Simulation summary

crystal & symmetry & case & functional & remark & result \\
\hline
ZrHf & P6̄m2, hexagonal & - & r2SCAN meta-GGA & - & frequency of the lowest Γ-point optical mode (negative values denote imaginary frequencies) 93.35 cm-1 \\
CdSrK₂Sb₂ & Pmc2₁, orthorhombic & - & r2SCAN meta-GGA & - & frequency of the lowest Γ-point optical mode (negative values denote imaginary frequencies) 49.21 cm-1 \\
Cd₂STe & P4/mmm, tetragonal & - & CHGNet 0.3.0 (machine-learned potential) & - & frequency of the lowest Γ-point optical mode (negative values denote imaginary frequencies) -111.5 cm-1 \\
Mo₅W₃N₈ & Cm, monoclinic & - & PET-MAD-S 1.6 (machine-learned potential) & - & frequency of the lowest Γ-point optical mode (negative values denote imaginary frequencies) -127.4 cm-1 \\
Ga₄TeSe₂S & P3m1, trigonal & - & PBE+D3(BJ) & - & frequency of the lowest Γ-point optical mode (negative values denote imaginary frequencies) 21.53 cm-1 \\
LaFeAl2O6 & P4/mmm & - & MACE-MPA-0 (machine-learned potential) & - & frequency of the lowest Γ-point optical mode (negative values denote imaginary frequencies) -237.5 cm-1 \\
GeSiS₄ & I4̄, tetragonal & +3% strain along the [001] axis, no transverse cell relaxation & DFT (PBE) & - & frequency of the lowest Γ-point optical mode (negative values denote imaginary frequencies) 95.90 cm-1 \\
Ga₂CS & R3m, rhombohedral & - & SevenNet-l3i5+D3(BJ) (machine-learned potential) & - & frequency of the lowest Γ-point optical mode (negative values denote imaginary frequencies) 101.6 cm-1 \\
Mg2SnGeO6 & R3 & - & rigid-ion Morse (force field) & - & frequency of the lowest Γ-point optical mode (negative values denote imaginary frequencies) 194.3 cm-1 \\
GeSi₃O₈ & C2/m, monoclinic & -1.6% (001) biaxial strain & rigid-ion Morse (force field) & - & frequency of the lowest Γ-point optical mode (negative values denote imaginary frequencies) 207.6 cm-1 \\
cubic NaTaO3 & Pm-3m & - & SevenNet-0+D3(BJ) (machine-learned potential) & - & frequency of the lowest Γ-point optical mode (negative values denote imaginary frequencies) 21.86 cm-1 \\
LaFe3Si2 & P6/mmm & - & DFT (PBE) & not the ground state & frequency of the lowest Γ-point optical mode (negative values denote imaginary frequencies) 82.72 cm-1 \\
Sc2GaN3 & P-3m1 & -0.75% biaxial strain in the (0001) plane & DFT (PBE) & - & frequency of the lowest Γ-point optical mode (negative values denote imaginary frequencies) 111.4 cm-1 \\
indium nitride & - & +1% (101̄0) biaxial strain & DFT (PBEsol) & - & frequency of the lowest Γ-point optical mode (negative values denote imaginary frequencies) 82.61 cm-1 \\
lithium aluminum disulfide & P3m1, trigonal & ε_biax = +3% in the (0001) plane, all other strains zero & DFT (PBEsol) & - & frequency of the lowest Γ-point optical mode (negative values denote imaginary frequencies) 91.83 cm-1 \\
CoMg5O6 & P3m1 & - & CHGNet 0.3.0 (machine-learned potential) & - & frequency of the lowest Γ-point optical mode (negative values denote imaginary frequencies) 64.04 cm-1 \\
GeSi5N8 & Pm & +3% uniaxial strain along [010], other dimensions held & PET-MAD-S 1.6 (machine-learned potential) & - & frequency of the lowest Γ-point optical mode (negative values denote imaginary frequencies) 154.0 cm-1 \\
AlB₃N₂P₂ & P6̄m2, hexagonal & - & DFT-LDA & - & frequency of the lowest Γ-point optical mode (negative values denote imaginary frequencies) 44.72 cm-1 \\
cubic antiperovskite Ca₃NBi & - & - & PET-OMAD-S (machine-learned potential) & - & frequency of the lowest Γ-point optical mode (negative values denote imaginary frequencies) 100.3 cm-1 \\
cubic barium zirconate & Pm3̄m, cubic & at p = 4 GPa & MACE-MPA-0 (machine-learned potential) & - & frequency of the lowest Γ-point optical mode (negative values denote imaginary frequencies) 106.3 cm-1 \\
HfSnO4 & Cmmm & +3% biaxial strain in the (001) plane, other dimensions held & DFT (PBEsol) & - & frequency of the lowest Γ-point optical mode (negative values denote imaginary frequencies) 118.1 cm-1; average high-frequency dielectric constant 4.653; long-wavelength index of refraction (isotropic average) 2.157 \\
GaY₄N₅ & R3m, rhombohedral & - & PET-MAD-S 1.6 (machine-learned potential) & - & frequency of the lowest Γ-point optical mode (negative values denote imaginary frequencies) 48.07 cm-1 \\
AlCuPt₂ & P4/mmm, tetragonal & +3.6% strain along the [001] axis, no transverse cell relaxation & DFT-LDA & - & frequency of the lowest Γ-point optical mode (negative values denote imaginary frequencies) 84.56 cm-1 \\
ZrAsBr & - & sheet, +1% biaxial strain in its plane & PET-MAD-S 1.6 (machine-learned potential) & - & frequency of the lowest Γ-point optical mode (negative values denote imaginary frequencies) 91.47 cm-1 \\
TiSiN2O & Cc & +1.2% biaxial strain in the (001) plane & DFT (PBEsol) & - & frequency of the lowest Γ-point optical mode (negative values denote imaginary frequencies) 152.0 cm-1 \\
hexagonal sodium bismuthide & P6₃/mmc, hexagonal & - & SevenNet-l3i5 (machine-learned potential) & - & frequency of the lowest Γ-point optical mode (negative values denote imaginary frequencies) 29.39 cm-1 \\
AlGaCO & P3m1, trigonal & +3.6% [0001] uniaxial strain & MACE-MPA-0 (machine-learned potential) & doubtful: it relaxed to a cell whose proportions differ from the given one's by over 8% & frequency of the lowest Γ-point optical mode (negative values denote imaginary frequencies) 121.3 cm-1 \\
beta-magnesium chloride & - & - & rev-vdW-DF2 & - & frequency of the lowest Γ-point optical mode (negative values denote imaginary frequencies) 158.6 cm-1 \\
enargite-type copper thiophosphate & - & - & DFT (PBEsol) & - & frequency of the lowest Γ-point optical mode (negative values denote imaginary frequencies) 65.74 cm-1 \\
GaCuPCl & R3m, rhombohedral & +4.5% [0001] uniaxial strain & DFT (PBE) & - & frequency of the lowest Γ-point optical mode (negative values denote imaginary frequencies) 14.16 cm-1 \\
Co₃PdSi₄ & Pm, monoclinic & - & GFN1-xTB (tight binding) & - & frequency of the lowest Γ-point optical mode (negative values denote imaginary frequencies) 106.2 cm-1 \\
PtSnSe₄ & - & sheet, +0.5% in-plane biaxial strain & PET-OMAD-S (machine-learned potential) & - & frequency of the lowest Γ-point optical mode (negative values denote imaginary frequencies) 72.66 cm-1 \\